formula	symmetry	system	method	theoretical band gap [eV]
MgGeSi2O7	C2	on the lattice of MgSnSi2O7	HSE06@PBE	4.38
PtNi₃Si₄	Pm, No. 6	+3.38% shear, axes [100] and [010]	rVV10	0.00